Simulation summary

The reaction MoF6 → MoF5* + F* at a full inhibitor layer of trimethoxy(propyl)silane (bound by Si(nPr)(OMe)3 + H* → SiC5H13O2* + CH4O; 2.8 per nm²), less one molecule per cell, on a-SiO₂ slab with 4.1 surface OH per nm² (1.45 nm² supercell) was studied in r2SCAN+rVV10 (remark: an unconfirmed saddle; one patch of a glass that a learned potential made; the slab has a lower form), where its reacting Mo···O separation at the transition state equals 2.06 angstrom, its reacting F···Si separation at the transition state equals 1.94 angstrom, its reacting Mo···F separation at the transition state equals 2.07 angstrom and its reacting O···Si separation at the transition state equals 1.77 angstrom.

The reaction MoO2Cl2 → MoOCl2* + O* at a full inhibitor layer of trichloro(propyl)silane (bound by Si(nPr)Cl3 → SiC3H7* + 3 Cl*; 2.0 per nm²) on clean Mo(110) (1.54 nm² supercell) was studied in r2SCAN+rVV10 (remark: the inhibitors move aside, over an unknown barrier), where its shorter reacting Mo-O distance at the transition state equals 2.01 angstrom and its transition-state Mo-O distance of the reacting pairs, longer of the two equals 2.74 angstrom.

The reaction MoCl5 → MoCl4* + Cl* at a full inhibitor layer of butanethiol (bound by BuSH + OH* → C4H9S* + H2O; 3.1 per nm²) on a-Ta₂O₅ slab with 4.7 surface OH per nm² (1.27 nm² supercell) was studied in r2SCAN+rVV10 (remark: an unconfirmed saddle; one patch of a glass that a learned potential made; the slab has a lower form), where its reacting Mo···O separation at the transition state equals 2.14 angstrom, its reacting Cl···Ta separation at the transition state equals 3.14 angstrom and its reacting Mo···Cl separation at the transition state equals 2.51 angstrom.

Within r2SCAN+rVV10, the reaction [CH3O3S]* + MoO2Cl2 → Cl* + [CH3O3S]MoO2Cl at a full inhibitor layer of methanesulfonic acid (bound by MeSO3H + NH2* → CH3SO3* + NH3; 3.4 per nm²), less one molecule per cell, on a-Si₃N₄ with 4.3 NH₂/nm² and 4.3 NH/nm² (1.16 nm² supercell) (remark: one patch of a glass that a learned potential made; the slab has a lower form) is found to have a reacting Mo···O separation at the transition state of 2.67 angstrom, a reacting Cl···Si separation at the transition state of 2.21 angstrom, a reacting Mo···Cl separation at the transition state of 2.59 angstrom and a reacting O···Si separation at the transition state of 2.16 angstrom.

Within r2SCAN+rVV10, the reaction Mo(CO)6 → Mo(CO)5* + CO at a full inhibitor layer of acetylacetone (enol) (bound by Hacac + OH* → C5H7O2* + H2O; 3.6 per nm²), less one molecule per cell, on a-Al₂O₃ slab with 7.2 surface OH per nm² (1.11 nm² supercell) (remark: one patch of a glass that a learned potential made; the slab has a lower form) is found to have a reacting Mo···O separation at the transition state of 2.83 angstrom and a reacting Mo···C separation at the transition state of 3.00 angstrom.

The reaction MoOF4 → MoF4* + O* at a full inhibitor layer of acetic acid (bound by AcOH → C2H3O2* + ½ H2; 7.4 per nm²), less one molecule per cell, on clean W(110) (1.48 nm² supercell) was studied in r2SCAN+rVV10 (remark: the inhibitors move aside, over an unknown barrier), where its reacting Mo···O separation at the transition state equals 2.51 angstrom, its reacting Mo···W separation at the transition state equals 3.66 angstrom and its reacting O···W separation at the transition state equals 2.00 angstrom.